Simulation summary

At the r2SCANh level, Ti3V10O16 (space group R-3m) shows a magnetization M of 0.00 Bohr magnetons per atom.
At the r2SCAN, from the Fermi surface level, Zr3Nb2Ge3 (space group P63/mcm) shows an average plasma frequency of 2.56 eV.
At the r2SCAN level, Sr5GeP2 (space group C2/c) shows a volume per atom of 32.2 Å^3/atom.
According to r2SCAN, TiTa2WReB4C3 (space group P3m1) has a mass density of 12.28 g/cm^3, an E_coh of 7.54 eV atom⁻¹ and a D(E_F) of 0.245 per eV per atom.
According to r2SCAN+U, MoOF2 (space group C2) has a bulk modulus K of 32 GPa.
At the r2SCAN level, CrTa2O7 (space group I-4m2) shows a mass density of 6.81 g/cm^3, an energy above the lowest-energy combination of other phases of 77 meV per atom, an E_coh of 6.67 eV atom⁻¹ and a D(E_F) of 0.08 per eV per atom.
According to r2SCAN+DMFT at 600 K with a fixed double counting, paramagnetic, Hf2Nb2Mn6GaAl (space group P3m1) (double counting: fixed, bands: r2scan, kelvin: 600) has a band gap of the paramagnetic state from DMFT of 0.0 eV.
At the r2SCAN+rVV10 level, the tellurium dioxide(312) surface (space group I-42d) shows a surface formation energy of 0.50 J/m².